* ZnGaInO4 [P2/m], missing oxygen atom complexed with a nitrogen substitutional on oxygen, Ga and Zn arranged in rows, defect of C1 symmetry in the -1 charge state: HSE06 at r2SCAN's lattice mean N–Ga distance (defect N to 2 Ga neighbours) 1.878 Å